MoAs₂ (molybdenum diarsenide) [Cmc2₁], at 12 GPa by HSE06 → calculated E_g 0.00 eV; vs expt.: MoAs2 (C2/m) at ambient pressure: band gap 0 eV (a metal, no gap)
W₂CoRh [P1], P1 ordering, 50% unlike pairs by r2SCAN → calculated E_g 0.00 eV
AgCo₄Ni₃ [P3m1], (0001) in-plane biaxial strain of -1.5% by BEEF-vdW → calculated E_g 0.00 eV
CuHg2AlSe4 [I-42m] by MS0 (remark: doubtful: the gap is so narrow that the bands may be crossed or inverted) → calculated E_g 0.10 eV